First-principles data

Calculations on NbSe5 in Cmcm with DFT-r2SCAN (remark: doubtful: it includes the strain energy of another functional's geometry) yield a ΔH$_{f}$ of -0.48 eV atom⁻¹. Calculations on the tetragonal Au$_{2}$MgCa (1 1 0) surface in P4/mmm, tetragonal (d$_{slab}$ = 9.7 Å) with DFT-r2SCAN yield an electron work function of 3.26 eV. With HISS+SOC, we obtain for the (110) surface of NaRaIrH6 in F-43m (5.6 Å film) a CBM depth below vacuum of 1.05 eV. With DFT-HSE06, we obtain for rhombohedral BiInNa$_{2}$I$_{6}$ in R3, rhombohedral a theoretical maximum gap around the Fermi energy of 2.315 eV and a theoretical gap between the highest occupied and lowest unoccupied levels of 2.315 eV.